| compound | system | functional | remark | projectile depth position (t = 0.8 fs) [Å] | projectile depth position (t = 5 fs) [Å] | projectile depth position (t = 9.2 fs) [Å] | projectile depth position (t = 13.4 fs) [Å] | projectile depth position (t = 17.8 fs) [Å] | projectile depth position (t = 21.5 fs) [Å] |
|---|---|---|---|---|---|---|---|---|---|
| F/Si(100) at a coverage of 13.5 atoms/nm² (starting from the clean p(2×2) buckled-dimer surface) | one impact of a neutral 50 eV Ar atom, incident along the normal, on a line that passes 1.99 Å from F 0.9 Å above the top and 1.23 Å from F 0.2 Å below the top, slab at 0 K, depths below the host's highest atom, negative above it | r²SCAN molecular dynamics | one trajectory, not a mean | -3.55 | -2.90 | -2.25 | -1.60 | -0.95 | -0.44 |